With r²SCAN, we obtain for LuRh<sub>3</sub>Pb<sub>2</sub> in P-3m1, no. 164 a volume of 18.4 Å³ per atom.

Calculations on rhombohedral BiAlO<sub>3</sub> in R3c, no. 161 with r2SCAN+rVV10 yield a volume of 11.0 Å³ per atom.